First-principles data

monoclinic Ag4Hg4V3O12(AsO4) (space group #3) | r2SCAN meta-GGA | formation energy from the elements: -1.3 eV/atom
thortveitite-type Mg2As2O7 | HSE06 hybrid DFT | formation energy from the elements: -1.9 eV/atom